Computed values

crystal & symmetry & theory & remark & result \\
\hline
orthorhombic PdPtTe$_{2}$ & Pmmm, no. 47 & HSE06 hybrid DFT & - & N(E) within ~0.2 eV of E$_{F}$ 0.084 states/eV per atom \\
tetragonal YLu$_{3}$Zn$_{2}$In$_{2}$ & I4mm, no. 107 & SevenNet-l3i5 (machine-learned potential) & doubtful: it relaxed to a cell whose proportions differ from the given one's by over 8% & mean atomic volume 23.8 A^3/atom \\